Computed values

r2SCAN gives Ni2Rh7Ir2 in P-1, triclinic a nearest neighbours (Ni–Ni) of 2.60 Å, a nearest neighbours (Ni–Rh) of 2.62 Å, a nearest neighbours (Rh–Ir) of 2.62 Å and a nearest neighbours (Rh–Rh) of 2.63 Å.

r2SCAN+rVV10 gives Ba2ScGaS5 in Cmc21, orthorhombic a hole mass (along b) of 1.3 m_e, a hole mass (along c) of 2.4 m_e and a hole mass (along a) of 2.6 m_e.